First-principles data

With QSGW with the vertex, we obtain for Ba2NF (R-3m) a band gap by QSGW with the vertex of 2.71 eV and a least direct gap by QSGW with the vertex of 2.71 eV.